DFT results

[HSE06-D3//r2SCAN+rVV10] ZrCl4 adsorbed on bare bixbyite In2O3(111), coverage 0.56 per nm², intact (remark: not checked against measurements; partly dissociated, with a bond stretched by over 18%; at best metastable, as a reacted form is lower in r2SCAN+rVV10): adsorption energy (negative if bound) = -3.08 eV
[transition-state theory on r2SCAN+rVV10] TiN(111), with a full layer of O in the places of the next N, and H on one O in three, carrying the product of O-H* + MoO2Cl2 → O-MoO2Cl* + HCl, reaction MoO2Cl* + H2 → MoHO2* + HCl, 0.93 nm² cell, gas at 10 Pa (remark: not checked against measurements; a structure isn't fully relaxed; includes a surface proton's move; with estimated vibrations): log10 of the net rate per site in s⁻¹, ignoring competing reactions (150 °C) = -16.7, log10 of the net rate per site in s⁻¹, ignoring competing reactions (250 °C) = -12.9, log10 of the net rate per site in s⁻¹, ignoring competing reactions (350 °C) = -10.4, log10 of the net rate per site in s⁻¹, ignoring competing reactions (450 °C) = -8.6
[transition-state theory on optB88-vdW//r2SCAN+rVV10] a-SiO2 with a surface OH coverage of 4.1 per nm², reaction O-H* + MoO2Cl2 → O-MoO2Cl* + HCl at a full inhibitor layer of butyltrihydroxysilane (bound by Si(nBu)(OH)3 + H* → SiC4H11O2* + H2O; 2.8 per nm²), less one molecule per cell,, lateral cell area 1.45 nm², under 10 Pa of gas (remark: not checked against measurements; one patch of a glass that a learned potential made; the slab has a lower form; with estimated vibrations): Arrhenius activation energy of the reaction from the adsorbed state (400 °C) = 0.45 eV, log10 of the rate constant of the reaction from the adsorbed state in s⁻¹ (400 °C) = 9.9, log10 of the reverse rate constant in s⁻¹ (400 °C) = 9.4, Arrhenius activation energy of desorption of the gaseous product (400 °C) = 0.48 eV, log10 of the rate constant of desorption of the gaseous product in s⁻¹ (400 °C) = 12.7, log10 of the reaction probability per collision (400 °C) = -0.8
[RPBE//rev-vdW-DF2] reaction CHC* → CH* + C* on Ni/Si-terminated NiSi(010) (axes b < a < c) (remark: not checked against measurements): reaction energy (each species adsorbed separately) = -0.11 eV
[transition-state theory on r2SCAN+rVV10 (no better than guessing on published processes)] clean Cu(111) compared with amorphous TiO2 with an OH density of 4.1 nm⁻², initial uptake of HfCl4 after the inhibitor acetylacetone (enol) (100 Pa; a full layer wherever it stays), precursor gas at 10 Pa (remark: this method missed its lab check on sticking probabilities; first steps on ideal surfaces, not a film's selectivity; one patch of a glass that a learned potential made; this approach missed its lab check on selectivity; uptake on Cu(111) may be too high): log10 of the uptake rate on Cu(111) over that on TiO2 (150 °C) = 0.0
[r2SCAN+rVV10] a-Si3N4 with 4.3 NH2/nm² and 4.3 NH/nm², etch step (*N)2SiF2 + H2O(g) → (*N)SiF2(OH) + *NH (H2O breaking the Si-N back bond; once the site has reacted with 1 HF), at the silicon atom that originally has 1.59 and 1.60 Å Si-F bonds and 1.72 and 1.73 Å Si-N bonds, losing the 1.72 Å bond, 1.16 nm² per cell (remark: one patch of a glass that a learned potential made; one site of one small amorphous model; the surface is metastable, as it has a lower form): zero-point correction to the activation barrier (from the adsorbed state) = -0.09 eV, zero-point correction to the transition-state energy (relative to the separated reactants) = 0.00 eV, zero-point correction to the adsorption energy before reaction = 0.09 eV
[transition-state theory on CCSD(T)//PBE0-D3(BJ)] gas-phase reaction PtHMe(cod) → Pt(cod) + CH4, cod: 1,5-cyclooctadiene (remark: not checked against measurements; the saddle lies below the separated products): log10 of the high-pressure rate constant in s⁻¹ (200 °C) = 0.2, log10 of the high-pressure rate constant in s⁻¹ (300 °C) = 3.2, log10 of the high-pressure rate constant in s⁻¹ (400 °C) = 5.0
[PBEsol on r2SCAN geometries] Mo(110)/a-Al2O3/Mo(110) stack with 6.2 extra O atoms per nm², interstitial H (1.1 Å outside the electrode's outer plane; nearest its centre are H at 0.0 Å, Mo at 1.9 Å and Mo at 2.0 Å) in a stack (remark: atoms' shifts narrowly missed their lab check; one small model of the interface; the stack has a lower, rebuilt form): initial-state Al 2p binding-energy shift caused by the defect (one atom 3.4 Å from the defect's centre) = -0.02 eV, initial-state Al 2p binding-energy shift caused by the defect (one atom 3.6 Å from the defect's centre) = 0.01 eV
[ωB97M-V//ωB97X-D3(BJ)] gas-phase dissociation SiH3(nBu)⁺ → SiH2(nBu) + H⁺ (remark: not checked against measurements): dissociation energy at 0 K = 7.92 eV
[r2SCAN+rVV10//rev-vdW-DF2] AlClI adsorbed on θ-CuAl2(001) with Al termination (remark: the same calculation in rev-vdW-DF2 missed its lab check): formation energy (against Al(s), HCl(g), HI(g) and H2(g)) = -3.25 eV
[r2SCAN meta-GGA] L12 Rh3Ta, at the r2SCAN equilibrium geometry: product ρλ of resistivity and mean free path (constant mean free path) = 9.98 ×10⁻¹⁶ Ω m²
[HSE06 hybrid DFT] O interstitial in amorphous Ga-Zn-O (Ga:Zn = 5:1), at a site where it rests at charge 0 as a peroxide ion, with O bonded to Ga at 1.90 Å, and O bonded to Ga at 1.92 Å, Ga at 2.01 Å (remark: a learned potential made the glass; not checked against measurements, and a related check on crystals missed; a single hole may be bound too weakly; one site in one model): transition level below conduction band (0/-1) = 1.22 eV, transition level below conduction band (-1/-2) = 2.00 eV, transition level above valence band (0/-1) = 2.13 eV, transition level above valence band (-1/-2) = 1.35 eV
[HSE06 ΔSCF on r2SCAN geometries] monoclinic ZrO2, C interstitial, charge +2, atom: O with 1 C at 1.31 Å and 3 Zr at 2.27 to 2.50 Å, 1.3 Å from the defect (remark: such values missed their lab check): core-level O 1s binding-energy shift (relative to the same site in the perfect crystal) = 3.58 eV, core-level O 1s binding-energy shift (relative to the mean over O's sites in the perfect crystal) = 3.33 eV
[r2SCAN on r2SCAN+rVV10 geometries] pristine CoSi2(111) terminated by a complete Si–Co–Si triple layer, surface Co atom (bonded to 7 Si, and to Al of the adsorbate; 0.6 Å below the adsorbate-free surface's top heavy atom) beside intact adsorbed AlMe2(OiPr), at a coverage of 0.91/nm² (remark: at best metastable, as a reacted form is lower): Bader charge of Co (ground state) = -1.52 e, Bader charge of Co (with the core hole, counting its charge) = -1.17 e
[r2SCAN+rVV10] non-polar orthorhombic HfO2 (space group Pbcn), +2% biaxial strain relative to the polar phase's (011) plane, lowest-energy orientation for this phase (remark: not checked against measurements): shortest edge of the pseudocubic cell = 4.827 Å, middle edge of the pseudocubic cell = 5.336 Å, longest edge of the pseudocubic cell = 5.614 Å
[r2SCAN meta-GGA] amorphous InGaZnO4 with a low mass density of 5.53 g cm⁻³, O atom (bonded to 2 In and 2 Zn; 2.90 Å from the defect) at interstitial H (charge +1; as a hydroxyl; nearest metals Ga at 2.4 Å, In at 2.7 Å, Ga at 2.8 Å, Zn at 2.9 Å and Ga at 2.9 Å) (remark: such values missed their lab check; a learned potential made the glass): quadrupole coupling C_Q of ¹⁷O = -4.13 MHz, field-gradient asymmetry η = 0.29
[PBE0-D3(BJ) on r2SCAN+rVV10 geometries] amorphous SiOCN with 11% H (modelled as Si40O40N18C10H14), one Ar atom, at one cell's bottleneck, in a ring of 8 Si, 1 C, 2 N and 5 O atoms, centred 2.12 Å from the nearest atom of the undisturbed glass, closest contact Ar to H 2.34 Å (remark: not checked against measurements; the glass is a bond-switching model): barrier to permeation (highest point of the easiest path through the glass, relative to the free gas) = 0.51 eV, barrier to diffusion (highest point of the easiest path through the glass, relative to the lowest site) = 0.73 eV
[r2SCAN ΔSCF on r2SCAN+rVV10 geometries] NH2/NH3-terminated AlN(0001) (3:1, one adsorbate on each top Al atom), C atom (in C4HF5; bonded to 2 F and C, and to N of the surface) of reacted hexafluorobutadiene (split into C4HF5 (with H from the slab, on N) and F (with no bond to the surface)), at a coverage of 1.00/nm² (remark: its lab check passed, but had no case like this; the slab has an unscreened polarization field; the slab's own field lowers the top's lines by roughly 0.55 eV against the substrate's; other products may be lower): core-level C 1s binding energy (from the vacuum level of the adsorbate-free surface, calibrated to one measured line) = 293.82 eV
[rev-vdW-DF2] the reaction Zr(N(CH3)2)3* → Zr(N(CH3)2)2* + N(CH3)2* on Si-terminated ZrSi2(021) (axes c < a < b) (remark: this method puts whole depositions too far uphill): reaction energy (each species adsorbed separately) = -0.75 eV
[ωB97X-D3(BJ)] gaseous NbO2Cl⁺, doublet, cation of: chlorodioxoniobium: highest Hirshfeld spin population on one O atom = 0.89, Hirshfeld spin population on the Cl atom = 0.00
[LDA on r2SCAN geometries] CdS (P6_3mc, #186), (0001) I3 (T2) stacking fault (remark: not checked against measurements): fault energy = 4.4 mJ/m²
[RPBE on r2SCAN geometries] Ir (Fm-3m, #225), (111) coherent twin boundary, ε_xx = ε_yy = −2%, with x and y in the plane (remark: not checked against measurements): fault energy = 174 mJ/m²
[DD-r2SCAN] MgO (Fm-3m), interstitial H, in its lowest form at each charge (remark: not checked against measurements): relaxation volume (charge -1, Fermi level at the valence band top) = 11.0 Å³, relaxation volume (charge -1, Fermi level at the conduction band bottom) = 0.6 Å³, slope of the formation energy with tensile biaxial strain in the (001) plane (charge -1, Fermi level at the valence band top) = -173 meV/%, slope of the formation energy with tensile strain under uniaxial stress along [110] (charge -1, Fermi level at the valence band top) = -81 meV/%
[optB88-vdW//rev-vdW-DF2] elementary step Mo(CH2CHCH2)* + * → Mo* + CH2CHCH2* on Mo(111) (remark: the same calculation in rev-vdW-DF2 missed its lab check): activation barrier from the adsorbed reactant = 0.56 eV
[DFT (PBEsol)] (2×1)-reconstructed Si(100) surface with each dimer atom capped by a single H, band of the Si-Si stretch of Si bonded to C, two O and Si (mixed with the motion of the slab's own bonds; one mode per cell) at the reacting site after the step Si-H* + Si(nPr)(OMe)3 → Si-Si(nPr)(OMe)2* + MeOH, cell area 1.2 nm² (remark: not checked against measurements; the product may have lower forms): infrared intensity (per cell, field normal to the surface) = 8.1 km/mol
[r2SCAN meta-GGA] amorphous ternary oxide containing gallium and zinc in a mole ratio of 1 to 5, O atom (bonded to 4 Zn; 2.68 Å from the defect) at interstitial H (charge -1; as H on metal; nearest metals Zn at 1.6 Å, Zn at 1.8 Å, Zn at 1.9 Å, Zn at 3.3 Å and Zn at 3.4 Å) (remark: not checked against measurements; a learned potential made the glass; usually not the lowest form at this charge; without the cell's charged background, about 0.2 eV higher per unit of positive charge; with the core hole its sign may differ): initial-state O 1s binding-energy shift (relative to its element's mean in the defect-free film) = -0.18 eV, initial-state O 1s binding-energy shift (relative to the same atom without the defect) = -0.52 eV
[HSE06 hybrid DFT] HfSiO4 (I41/amd), F on O's site (remark: the host's gap may be too narrow; this method missed its lab check): transition level above valence band (+1/-1) = 5.49 eV, transition level below conduction band (+1/-1) = 1.72 eV
[DLPNO-CCSD(T)/CBS//B3LYP-D4 plus ωB97M-V/SMD solvation] aqueous cleavage of the Si-O bond of SiH2(OH)-OSiH3 (a cluster model of hydrogen silsesquioxane) by acid hydrolysis with H3O⁺, extra explicit waters: 3, etchant: 1 M, mechanism: associative (remark: this method missed its lab check; probably too high, as the hydronium must stay beside the bond): Gibbs energy of the reactant complex relative to the separated reactants (25 °C) = 34.9 kJ/mol, Gibbs energy of the intermediate relative to the separated reactants (adduct, 25 °C) = 83.2 kJ/mol, Gibbs energy of the product complex relative to the separated reactants (25 °C) = 57.2 kJ/mol
[ωB97M-V//ωB97X-D3(BJ)] the gas-phase dissociation MoO2Br⁻ → MoO2 + Br⁻ (remark: not checked against measurements; a ground state's spin is unsure): dissociation energy at 0 K = 3.25 eV
[DFT (PBEsol)] Ta at the fcc Rh Σ5 (310)[001] symmetric tilt GB, one impurity atom per 0.91 nm² (remark: the same calculation in r2SCAN missed its lab check): segregation energy from a substitutional site in bulk Rh (negative if bound) (most stable site) = -0.22 eV
[rev-vdW-DF2] sublimation 1/2 Hf2(NMe2)8(s) → HfC8H24N4(g), molecular solid, space group: C2/c, formula units per primitive cell: 2 (remark: this method missed its lab check on differences between like compounds; this functional's sublimation energies depend on the pseudopotentials): static sublimation energy (no vibrations) = 104.5 kJ/mol, sublimation enthalpy at 298 K = 97.7 kJ/mol
[rev-vdW-DF2] Al(CH3)_ads + H_ads → Al_ads + CH4_ads on the (111) surface of copper: Al-C distance in the transition state (breaking bond) = 2.15 Å, C-H distance in the transition state (forming bond) = 1.55 Å, magnitude of the transition state's imaginary frequency (rigid slab) = 1257 cm-1, net Bader charge on the adsorbate in the transition state = 0.85 e, zero-point correction to the forward barrier = -0.05 eV